First-principles data

| compound | symmetry | case | functional | result |
|---|---|---|---|---|
| CClN | #107 | - | TASK | computed band gap 6.95 eV |
| CaZnAsI | #166 | +5.4% shear strain between [1-100] and [0001] | SOGGA | hole effective mass (harmonic mean over directions) 0.272 m0 |